At the HSEsol level, Cu5AuGa2Al4O12 (P2/m) shows a total magnetic moment per atom of 0.0 μB per atom.
According to r2SCAN+rVV10, CsCdHfPSe2 (Cmcm) has a ρ of 6.13 g/cm3, a ΔE vs. competing phases of 156 meV per atom and an energy of cohesion of 4.04 eV atom⁻¹.
According to DFT (r2SCAN), ZrSnO3 (P2_1/c) has a B0 of 40 GPa.
According to r2SCAN+rVV10, MgHg2Cd8RuS12 (P1) has an E_form of -0.6 eV atom⁻¹.
At the DFT (r2SCAN) level, KMg6AlGe3O13(OH)F (P-1) shows a B0 of 66 GPa.
According to DFT (r2SCAN), the (110) surface of Mn8CoNiPt6 (Cmcm) has a surface formation energy of 1.7 J m⁻².
At the DFT (PBEsol) level, the (110) surface of Lu2CuAl (P4/mmm) shows a surface formation energy of 1.4 J m⁻².
According to r2SCAN+rVV10, Zr2Ge2SiTe (Cmcm) has a B0 of 66 GPa.
At the DFT (r2SCAN) level, HfNb3S6 (P6_322) shows a maximum atomic magnetic moment μ_max of 0.27 Bohr magnetons, a magnetic polarization J of 0.06 T and an abs(P(EF)) of 71 %.
At the DFT (r2SCAN) level, the (111) surface of LaLu(BO3)2 (Pmc2_1) shows a surface formation energy of 1.1 J m⁻².
According to r2SCAN+rVV10, the (100) surface of Ta3Co3Sb4 (I-43d) (no spin) (remark: may be polar) has a surface formation energy of 1.3 J m⁻².
According to DFT (r2SCAN), Cs4Mn15S21 (C2/m) has a modulus of rigidity of 24 GPa and a modulus of elasticity in tension of 63 GPa.
According to DFT (r2SCAN), RbTi5O8 (C2/m) has a modulus of rigidity of 70 GPa and a modulus of elasticity in tension of 175 GPa.
At the DFT (r2SCAN) level, Li2Mg11Cd4Ge2Te18 (C222) shows a B0 of 36 GPa.
According to DFT (r2SCAN), a neutral missing Mg atom (V_{Mg}) in MgAl3PTe4 (P1) (Mg-rich) has a formation energy of 3.8 eV.
According to DFT (r2SCAN), the (001) surface of Ca2As (I4/mmm) has a surface formation energy of 0.7 J m⁻².
At the r2SCAN+rVV10 level, Ag39Te4 (P-42m) (remark: with most of the surface rearranged) shows a Wulff-shape surface energy Σγ_hkl A_hkl/ΣA_hkl of 0.65 J m⁻², a percentage of total facet area from the dominant form in the equilibrium morphology of 50 %, a Wulff shape flatness of 2.45, an equilibrium crystal shape (ECS) elongation of 1, a sphericity of the Wulff shape of 0.81 and a formation energy of a 5 nm nanoparticle of 0.131 eV atom⁻¹.
At the DFT (PBEsol) level, Ra2TeO5 (Pnma) shows an E_form of -2.1 eV atom⁻¹.
According to r2SCAN+rVV10, the (100) surface of luzonite-type In3GaAs4 (P-43m) has a surface formation energy of 0.9 J m⁻².
At the r2SCAN+U level, HgMnWO6 (P312) shows a maximum atomic magnetic moment μ_max of 2.62 Bohr magnetons, a magnetic polarization J of 0.32 T and an energy change from FM to the most stable non-FM ordering of 0.5 meV per magnetic atom.
At the DFT (r2SCAN) level, ScZr2O4N (Cmcm) shows a ρ of 4.55 g/cm3, a ΔE vs. competing phases of 29 meV per atom and an energy of cohesion of 7.26 eV atom⁻¹.
According to r2SCAN+rVV10, YAlGeTe (P-3m1) has a total magnetic moment per atom of 0.0 μB per atom.
According to HSE06 (on a learned potential's structures, which DFT didn't relax again where its forces were small, with any size correction from that potential's own relaxations, and in HSE06's lattice), La2W3O12 (P-421m) (remark: here with no correction for the supercell's size) has an Em (Cu_i, lowest-barrier path, HSE06) of 0.69 eV.
At the hybrid DFT (HSE06) level, AlO(OH) (aluminum oxide hydroxide) (P6_3mc) shows a calculated minimum direct band gap of 8.05 eV.